When CdHgSe2 [P4/nmm] (2 + 2 superlattice) is calculated with TM, the density of states N(E) averaged over approximately EF ± 0.4 eV is 0.424 states/eV per atom.